{"formula": "Cu2SnGeO6", "sg": "Pmm2", "xc": "rVV10", "remark": "not the ground state", "energy of formation [eV per atom]": -1.18}
{"formula": "cristobalite-like BPO4", "case": "pressure: 4 GPa", "xc": "HSE03", "computed band gap [eV]": 9.50}
{"formula": "MgHg4S5", "sg": "R3m", "xc": "PET-OMAD-S (machine-learned potential)", "volume [Å³ per atom]": 24.7}
{"formula": "Nb4VC2N3", "sg": "P-6m2", "xc": "MACE-MPA-0 (machine-learned potential)", "volume [Å³ per atom]": 10.8}